At the r2SCAN level, Cl trapped at a vacancy of Si in rhodium silicide in #62 (Cl coordination: 6 Rh + 2 Si) shows a nearest Cl–Rh separation of 2.42 angstrom, a nearest Cl–Si separation of 2.87 angstrom and a Cl offset from the closest perfect-lattice Si position (a vacancy) of 0.15 angstrom.